Calculated properties

Fm-3m HfO2(111) on P4/nmm BaHCl(001) by r²SCAN+rVV10 with HSE06 band edges -> valence band lineup (HfO2 measured from BaHCl) -1.25 eV, conduction band lineup (HfO2 measured from BaHCl) -0.25 eV
crystalline IrMo/a-Al2O3 interface, with 4.5 interfacial O atoms per nm² by r²SCAN with HSE06 band edges (remark: a learned potential made the glass; doubtful) -> p-SBH 3.257 eV
β-(InxGa1−x)2O3 (x = 0.125)/β-Ga2O3 heterojunction on a (010) β-Al0.75In0.25GaO3 substrate by a dielectric-dependent hybrid+SOC -> conduction band lineup (β-Ga2O3 measured from β-In0.25Ga1.75O3) 0.230 eV, calculated band gap Eg of β-In0.25Ga1.75O3 4.841 eV, calculated band gap Eg of β-Ga2O3 5.050 eV
tetragonal ZrSiS(001) deposited on cubic CoAl2O4(100) by r²SCAN+rVV10 with HSE06 band edges (remark: this method failed a lab check: a barrier's change between two metals on one substrate) -> n-SBH 2.38 eV, p-SBH 2.71 eV